Computed values

We ran r2SCAN on O segregated at the Σ7 (21$\bar{3}$0)[0001] symmetric tilt grain boundary in hcp Ru (replacing Ru at the most compressed boundary site, coverage of one solute atom per 0.61 nm²) (remark: this method missed its lab check; the solute relaxes over 1 Å off that site) and found that its segregation energy from an interstitial site in bulk Ru (negative if bound) is -1.57 eV.